First-principles data

Compound & System & Method & Remark & Result \\
\hline
V_O near the SiO2/GaN interface on the polar faces of GaN & 6.1 Å into the amorphous SiO2 from interface 1, the Ga face, (0001), of GaN against SiO2, total charge 0, reaction: Si-Si + H2 → Si-H + H-Si & r2SCAN + harmonic transition-state theory & one path at one site in one model; may include a change elsewhere in the stack; only H's modes are counted; no tunnelling; not checked against measurements & ratio of forward rate constants for H and D, kf(H)/kf(D), at 125 °C 1.6; ratio of forward rate constants for H and D, kf(H)/kf(D), at 400 °C 1.8; KIE (kH/kD) of the reverse reaction at 125 °C 2.2; KIE (kH/kD) of the reverse reaction at 400 °C 1.8 \\
three-coordinated Si defect (2 × Si, 1 × O neighbors) near the interface of Si(001) with SiO2 & 1.2 Å into the Si from interface 1, total charge 0, reaction: Si-Cl + H2O → Si-OH + HCl & r2SCAN + harmonic transition-state theory & one path at one site in one model; an end point may not be fully relaxed; only H's modes are counted; no tunnelling; not checked against measurements & ratio of forward rate constants for H and D, kf(H)/kf(D), at 125 °C 3.0; ratio of forward rate constants for H and D, kf(H)/kf(D), at 400 °C 2.1 \\
regular Al-O bond near the interface of amorphous Al2O3 on monolayer MoS2 & 2.1 Å into the amorphous Al2O3 from interface 1, total charge 0, reaction: among the atoms of Al-O + HF, a step that breaks Al-O, Al-O, Al-O and O-H and forms Al-O, Al-O and O-H & r2SCAN+rVV10 + harmonic transition-state theory & one path at one site in one model; a more direct path may be much lower; may include a change elsewhere in the stack; only H's modes are counted; no tunnelling; not checked against measurements & ratio of forward rate constants for H and D, kf(H)/kf(D), at 125 °C 1.4; ratio of forward rate constants for H and D, kf(H)/kf(D), at 400 °C 1.3; KIE (kH/kD) of the reverse reaction at 125 °C 1.3; KIE (kH/kD) of the reverse reaction at 400 °C 1.2 \\
near-interface Si dangling bond with one Ge and two Si back-bonds at SiO2-covered Si0.5Ge0.5(001) strained to Si & 0.8 Å into the Si0.5Ge0.5 from interface 2, total charge 0, reaction: Si• + HCl → Si-Cl + H & r2SCAN + harmonic transition-state theory & one path at one site in one model; a route with other bond changes is lower; the released atom ends up bonded, not free; more than one step, with one saddle converged; only H's modes are counted; no tunnelling; not checked against measurements & ratio of forward rate constants for H and D, kf(H)/kf(D), at 125 °C 3.4; ratio of forward rate constants for H and D, kf(H)/kf(D), at 400 °C 2.2; KIE (kH/kD) of the reverse reaction at 125 °C 2.8; KIE (kH/kD) of the reverse reaction at 400 °C 1.9 \\